{"formula": "m-HfO2", "case": "P_O defect, on the O site with 3 Hf neighbours at a mean 2.08 Å, net spin 0 μB at charge +3 and 1 μB at charge +2, in a metastable form at charge +3", "xc": "HISS", "remark": "it has rearranged away from the named sites; one charge is never the lowest (negative U); one vibration describes it poorly; other motions may carry the capture; the host also self-traps holes; such barriers missed their lab check, and real ones can be far lower", "Marcus hole-capture barrier, q = +2 [eV]": 0.37}